VCoNiSi6 in #107, +2% isotropic strain within the (001) plane | PBE | lattice constant a 3.696 Å | lattice constant c 18.46 Å | density 4.439 g/cm³ | mean distance to the nearest neighbour 2.348 Å | shortest distance from Ni to its first shell of neighbours 2.340 Å | longest distance from Ni to its first shell of neighbours 2.354 Å